Simulation summary

Al₂TaAsO₈ in Cmmm, No. 65 | r²SCAN | E_form: -2.61 eV atom⁻¹
BSe (boron monoselenide) in R-3m, No. 166, pressurized to 1.5 GPa | PET-OMAD-S+D3(BJ) (machine-learned potential) | cell volume per atom: 14.7 Å^3/atom
Ge₂O₃ in R-3, No. 148 | r²SCAN+rVV10 | directionally averaged hole effective mass (harmonic mean): 0.680 m_e | highest Γ-point phonon frequency of the simulation cell: 719.0 cm⁻¹
Na₂AlGaSe₄ in I-42m, No. 121 | DD-RSH-CAM | calculated bandgap energy: 3.53 eV